DFT results

Crystal; Space group; Method; Remark; Result; expt.
cubic LaS(100)/cubic CdS(100) stack; -; r2SCAN+rVV10; this method failed a lab check: work of separation; work of separation 1.51 J m⁻²; -
a-HfO2 covered by GaNb; -; r2SCAN with HSE06 band edges; "a learned potential made the glass; doubtful"; ΦBp 3.81 eV; -
rock-salt thorium mononitride; Fm-3m; r²SCAN; -; formation energy -1.73 eV atom⁻¹; formation enthalpy = -93.5 kcal/mol, or -2.03 eV/atom (single crystal, 298 K)
Pnma HfSi(210) on P3221 SiO2(10-10); -; r2SCAN+rVV10 with HSE06 band edges; this method failed a lab check: a barrier's change between two metals on one substrate; "ΦBn 2.82 eV; ΦBp 5.04 eV"; -
monolayer CF stacked on monolayer BiOI; -; r2SCAN+rVV10 with HSE06 band edges; -; conduction band offset of CF with respect to BiOI 0.611 eV; -
hexagonal WN(0001)/β′-TaRu(101) stack; -; r2SCAN+rVV10; -; "work of separation 5.99 J m⁻²; d_min (film–substrate) 2.45 Å; contact potential 0.656 eV"; -
P63/mmc Re(0001) on Fm-3m Li2Se(111); -; r2SCAN+rVV10 with HSE06 band edges; this method failed a lab check: a barrier's change between two metals on one substrate; "ΦBn 1.07 eV; ΦBp 2.60 eV"; -
Ge/Si0.28125Ge0.6875Sn0.03125 on Ge(001); -; HSE06 + spin-orbit coupling; -; "conduction band offset of Si0.28125Ge0.6875Sn0.03125 with respect to Ge -0.0668 eV; valence band offset of Ge with respect to Si0.28125Ge0.6875Sn0.03125 0.154 eV; calculated band gap Eg of Ge 0.716 eV; calculated band gap Eg of Si0.28125Ge0.6875Sn0.03125 0.803 eV"; -
cubic InAs(100)/hexagonal MoTe2(0001) stack, fit 2; -; r2SCAN+rVV10; -; "work of separation 0.327 J m⁻²; d_min (film–substrate) 3.20 Å; dipole-induced potential shift at the interface 0.314 eV"; -
a-HfSiO4 covered by CdNi; -; r2SCAN with HSE06 band edges; "a learned potential made the glass; doubtful"; ΦBp 4.79 eV; -
W/CdZnTe2(110) stack; -; r2SCAN with HSE06 band edges; "this method failed a lab check: a barrier's change between two contacts on one III–V crystal; this method failed a lab check: a barrier's change between two nitrides or other such compounds on Si or Ge"; "ΦBn 0.271 eV; ΦBp 1.21 eV"; -
Fd-3m MgAl2O4(110) on F-43m CdS(110); -; r2SCAN+rVV10 with HSE06 band edges; -; "valence band offset of MgAl2O4 with respect to CdS -1.67 eV; conduction band offset of MgAl2O4 with respect to CdS 3.49 eV"; -
cubic YZn(100)/tetragonal CoPt(100) stack; -; r2SCAN+rVV10; -; "work of separation 4.83 J m⁻²; d_min (film–substrate) 2.71 Å; contact potential -1.61 eV"; -
Co(0001) on ZrSiO4(101) (zircon structure); -; r2SCAN+rVV10; -; film–substrate separation 2.17 Å; -
NaSbO3/KTaO3 interface, pseudomorphic on SrTiO3(001); -; a dielectric-dependent hybrid + spin-orbit coupling; -; "valence band offset of NaSbO3 with respect to KTaO3 -0.515 eV; calculated band gap Eg of NaSbO3 3.32 eV; calculated band gap Eg of KTaO3 3.85 eV"; -
α-Ta(100)/cubic CaO(100) stack; -; r2SCAN+rVV10; -; "d_min (film–substrate) 2.18 Å; dipole-induced potential shift at the interface 3.29 eV"; -